Simulation summary

reaction intermediate of ReF6 + TiCl4 → ReClF5 + TiCl3F (ligand exchange, gas phase), spin doublet, holding both the reactant bond and the product bond by PW6B95-D3(BJ)//ωB97X-D3(BJ) (remark: not checked against measurements; strong spin-orbit coupling is left out) -> enthalpy at 298 K relative to the separated reactants 37.0 kJ/mol
wurtzite GaN (space group P63mc), As on N's site next to F on N's site, net spin 0 μB at charge +2 and 1 μB at charge +1, in a metastable form at charge +2 by HISS (remark: one charge is never the lowest (negative U); such values missed their lab check) -> vertical photoionization energy (electron release from charge +1) 2.71 eV, vertical emission energy if radiative (hole capture at charge +1) 1.35 eV
bromellite (BeO), B on the Be site, spin state with total moment 1 μB for defect charge -2 and 0 μB for defect charge -3, metastable form of the defect at charge -3 by HISS (remark: it has rearranged away from the named sites; one charge is never the lowest (negative U); such values missed their lab check) -> vertical photoionization energy (electron release from charge -3) 3.95 eV, vertical emission energy if radiative (hole capture at charge -3) 6.89 eV
polar orthorhombic (Pca21) Hf0.5Zr0.5O2 with N on 1.56% of the anion sites and F on 1.56% of the anion sites, zero stress, single Hf16Zr16O62NF SQS, homogeneous polarization switching via the tetragonal phase by r2SCAN meta-GGA (remark: not checked against measurements) -> switching barrier 64.1 meV per formula unit, energy of the reversed state relative to the start, with the dopants left in place 2.0 meV per formula unit, spontaneous polarization (half the charge switched along c) 50.4 μC/cm²
α-Al2O3, Ca–vacancy defect pair (Ca_{Al}–V_{O}), charge +2, spin 1/2, about C1 symmetry, nucleus: Al with 6 O at 1.83 to 1.97 Å, 1.89 Å from the atom with the most spin by PBEsol on HSE06 geometries -> quadrupole coupling eQVzz/h of ²⁷Al -1.95 MHz, net spin on the atom (in its Voronoi cell) -0.004 electrons
hydroxylated hexagonal La2O3(0001) surface with 10.0 OH/nm², band of the O-H stretch of weakly hydrogen-bonded OH bonded to Hf and two La (one mode per cell) at the reacting site after the step O-HfCl3* + H2O → O-HfCl2(OH)* + HCl (earlier: HfCl4 binds at O-H and loses Cl as HCl), simulation cell of 1.2 nm² by GGA-PBEsol (remark: not checked against measurements; one of several forms of this termination; the product may have lower forms; rough, from few k-points) -> infrared intensity (per cell, summed over both in-plane directions) 11 km/mol
beta-Ga2O3 (space group C2/m), Ca on Ga's site next to N on O's site, charge +3, spin 1/2, on the O site with 3 Ga at a mean 1.91 Å and the Ga site with 6 O at a mean 2.00 Å, about C1 symmetry, nucleus: Ga with 3 O at 1.78 to 1.79 Å and 1 N at 2.24 Å, 2.24 Å from the atom with the most spin by DD-PBE0 on HSE06 geometries (remark: the isotropic part lacks core polarization) -> isotropic ⁶⁹Ga hyperfine coupling a -26.9 MHz, axial ⁶⁹Ga hyperfine coupling b (A∥ = a + 2b) 3.19 MHz
solid Fe(C14H14O) (C14H14O has SMILES CC(CC([O-])=C1C=CC=C1)c1cc[cH-]c1), molecular crystal structure, sp. gr. P212121, primitive cell containing 4 f.u. by rev-vdW-DF2 (remark: this method missed its lab check on differences between like compounds) -> change in zero-point energy on sublimation -4.1 kJ/mol
homogeneous gas reaction in which SnH2(CH3)2 and BH3 swap ligands to yield SnH3(CH3) and BH2CH3 by ωB97M-V//ωB97X-D3(BJ) -> Eckart tunneling factor at the highest transition state (100 °C) 1.1, Eckart tunneling factor at the highest transition state (200 °C) 1, Eckart tunneling factor at the highest transition state (300 °C) 1, Eckart tunneling factor at the highest transition state (400 °C) 1
first transition state (TS1) for OH⁻ attack on Si(OH)F2-OSiH3 (a cluster representing SiO2) leading to Si–O bond rupture in water, 2 further explicit waters, etchant at 1 mol/L, associative path; at this point: Si-O forms and 2 H transfers by ωB97M-V/SMD//B3LYP-D4 -> Si-O Wiberg bond order (bond to the leaving group) 0.71, intrinsic atomic orbital charge on the central Si 1.99 e, intrinsic atomic orbital charge on the leaving O -1.03 e, Si-O Wiberg bond order (forming bond) 0.25
Sn at the (11-23)[1-100] symmetric tilt grain boundary in hcp Ru, substituting for Ru, 3.63 solute atoms per nm² by LAK + Landauer transport (remark: the same calculation in r2SCAN missed its lab check on pure metals' clean boundaries; may not be converged) -> specific resistance added to the clean boundary's 0.053 fΩ m², specific resistance 0.709 fΩ m², mean electron reflection probability 55.3 %, Landauer conductance per area 0.7801 ×10¹⁵ S/m²
amorphous SiO2 slab with 2.1 –OSiMe3/nm² and 2.1 OH/nm² on its surface, C atom (in C2H4O; bonded to H, O and C, and to C of the surface) of reacted MeCHO (turned into C3H7O (with CH3 from the slab, on Si)), θ = 0.69 nm⁻² by r2SCAN ΔSCF on r2SCAN+rVV10 geometries (remark: its lab check passed, but had no case like this; one small patch, and a learned potential made the glass; the surface is metastable, as it has a lower form; other products may be lower) -> core-level C 1s binding energy (from the vacuum level of the adsorbate-free surface, calibrated to one measured line) 291.32 eV